Simulation summary

Crystal, Space group, Functional, Result
triclinic Au3 Cu4 Zn2, P-1, r²SCAN, modulus of elasticity in shear 31.3 GPa; elastic modulus 87.8 GPa; Poisson's ratio (μ) 0.40; ρ 12.8 g/cm^3; bulk modulus under hydrostatic loading 147 GPa; universal elastic anisotropy (A_U) 2.5
rhombohedral Ba2 Pt1 Rh1, R3m, r²SCAN+rVV10, total magnetic moment per atom 0.15 μB/atom
orthorhombic Mn1 Rh1 V6, Amm2, r²SCAN, volume scaling exponent of the magnetic moment 18.1; bulk modulus under hydrostatic loading 155 GPa
trigonal Ag2 Al2 Ca1 Mg1, P-3m1, r²SCAN, absolute value of eQV_zz/h at the magnesium nucleus 2.26 MHz; highest-frequency Mg NQR line 0.677 MHz; zz component of the Ag electric-field-gradient tensor in its principal axis system 4.96 ×10²¹ V/m²; Ag-site field-gradient asymmetry parameter 0.00; zz component of the Al electric-field-gradient tensor in its principal axis system 2.30 ×10²¹ V/m²; Al-site field-gradient asymmetry parameter 0.00
rhombohedral Eu1 Mo6 S8, R-3, r²SCAN, plasma energy ħω_p 1.23 eV; Fermi velocity v_F (rms) 1.18 ×10⁵ m/s; interconnect figure of merit ρλ 44.1 ×10⁻¹⁶ Ω m²; smallest intraband plasma frequency 1.11 eV; maximum plasma frequency 1.44 eV; resistivity × MFP along the best axis 32.2 ×10⁻¹⁶ Ω m²
triclinic Ca2 Nb1 O6 V1, P-1, r²SCAN+U, Pugh ratio (K/G) 1.92; speed of longitudinal sound waves 8.12 km s⁻¹; shear sound velocity 4.50 km s⁻¹; mean sound speed 5.01 km s⁻¹; Debye temperature T_D 657 K; minimum lattice thermal conductivity 1.8 W m-1 K-1
tetragonal Ge1 Nb1 Ti2, P4/mmm, r²SCAN, ε_2 at 3 eV excluding the intraband (Drude) term 17; ε_2 at 5 eV excluding the intraband (Drude) term 13
Rb2Pt3S4, Fmmm, r²SCAN+rVV10, dE_g/dP -46.1 meV/GPa; computed V(dE_g/dV) 1.30 eV; computed slope of the minimum direct gap vs. ln(V/V_0) 1.44 eV; bulk modulus under hydrostatic loading 28.1 GPa